First-principles data

- GeMgNa2O4 in Pc, #7: r2SCAN (remark: signs depend on the cell's orientation) piezoelectric constant e31 0.02 C/m2, piezoelectric constant e32 -0.04 C/m2, piezoelectric constant e33 0.01 C/m2, piezoelectric constant e35 0.31 C/m2
- La2RhRu3Si4 in P-4m2, #115: r2SCAN free-carrier plasma frequency 3.9 eV, RMS Fermi speed 0.49 ×10⁶ m/s, total DOS at the Fermi level (both spins) 0.42 per eV per atom, λ_ep 0.29, transport e-ph coupling strength (λ_tr) 0.31, phonon energy ħω where cumulative λ_tr(ω) reaches λ_tr/2 16 meV
- La2Zr2O7 in Cmc21: r2SCAN (remark: signs depend on the cell's orientation) second-harmonic generation coefficient d33 1.14 pm/V, second-harmonic generation coefficient d31 -1.05 pm/V, second-harmonic generation coefficient d32 -0.24 pm/V
- DyH3NiO7S in Pnma, #62: r2SCAN+U averaged Dy self-IFC 218 N/m, averaged Ni self-IFC 234 N/m, averaged H self-IFC 272 N/m, averaged S self-IFC 1228 N/m, averaged O self-IFC 378 N/m